Calculated properties

Crystal  Case  Functional  Length of the new Si-O bond in the product [Å]
Br/Si(100)-(2×1) with Br-Si-Si-Br dimers  etch step (*Si)2(*SiBr)SiBr + H2O(g) + H2O(g) → (*Si)2(*SiBr)Si(OH) + HBr(g) + H2O(g) (H2O replacing Br, with a second H2O as the proton's relay), 1.18 nm² cell  r2SCAN+rVV10  1.64